formula	system	method	mean adsorption energy per adsorbate (negative if bound) (0.8 per nm²) [eV]	mean adsorption energy per adsorbate (negative if bound) (3.3 per nm²) [eV]	mean adsorption energy per adsorbate (negative if bound) (7.5 per nm²) [eV]	mean adsorption energy per adsorbate (negative if bound) (9.2 per nm²) [eV]
NO/Mo(111)	slab cell with a surface area of 1.2 nm²	rev-vdW-DF2	-3.55	-3.68	-3.38	-3.17